Calculated properties

triclinic C16H10Br2F4N6O2 (P-1) / r2SCAN+rVV10 / enthalpy of formation: -0.29 eV atom⁻¹
monoclinic KCe2Br6 (C2/m) / r2SCAN+U / NN Ce–Br separation: 2.99 angstrom / NN K–Br separation: 3.32 angstrom
monoclinic Rb6ZnCoO5 (Cm) / r2SCAN+U / avg. Bader charge (Rb): 0.80 e / avg. Bader charge (Zn): 1.05 e / avg. Bader charge (Co): 1.01 e / avg. Bader charge (O): -1.37 e
tetragonal samarium oxybromide (P4/nmm) / r2SCAN+rVV10 / splitting of the top two valence bands: 0.00 eV
hexagonal TmHBrCl (P6_3mc) / r2SCAN+rVV10 shifted to the HSE06 gap / refractive index perpendicular to the c axis at 589 nm: 2.11 / refractive index along the c axis at 589 nm: 2.01
orthorhombic Sc2RhCu (Pmma) / DFT-r2SCAN / DOS at EF: 0.52 per eV per atom
RuRh2Pt2 (Immm) / DFT-r2SCAN / avg. Bader charge (Ru): 0.27 e / avg. Bader charge (Rh): 0.06 e / avg. Bader charge (Pt): -0.19 e
tetragonal NiPt2Au (P4/mmm) / DFT-r2SCAN / ħω_p (intraband, unscreened): 6.70 eV / smallest principal value of unscreened ħω_p: 6.18 eV / lowest-energy plasmon: 23.72 eV / localized surface plasmon resonance quality factor −ε1/ε2 at 633 nm: 0.64 / αs (opaque sample): 28 % / luminous transmittance of a 10 nm thick film: 22 %
orthorhombic Sr2Pt3 (Cmce) / DFT-r2SCAN / ħω_p (intraband, unscreened): 3.27 eV / smallest principal value of unscreened ħω_p: 2.15 eV / αs (opaque sample): 52 % / luminous transmittance of a 10 nm thick film: 33 % / energy width ΔE of the hyperbolic window: 0.00 eV / ⟨ε2^inter⟩ (800–2500 nm): 21
tetragonal LaInSn6 (P4/mmm) / DFT-r2SCAN / shortest Sn–Sn bond length: 3.22 angstrom / NN In–Sn separation: 3.24 angstrom / NN La–Sn separation: 3.44 angstrom
K2Pb3Br8 (C2/m) / r2SCAN + SOC / spin splitting ΔEVB: 0.00 meV / valence-band spin-splitting coefficient α: 0.00 eV Å / SOC-induced conduction-band spin splitting: 0.00 meV / conduction-band spin-splitting coefficient α: 0.00 eV Å
orthorhombic KNaAl2O(AsO4)2 (Pnma) / DFT-r2SCAN / electron occupation of the 4p subshell per arsenic atom: 1.2 / barycentre of the filled part of the As 4p band referenced to the valence band edge Ev: -4.65 eV / electron occupation of the 2p subshell per oxygen atom: 5.1 / barycentre of the filled part of the O 2p band referenced to the valence band edge Ev: -2.30 eV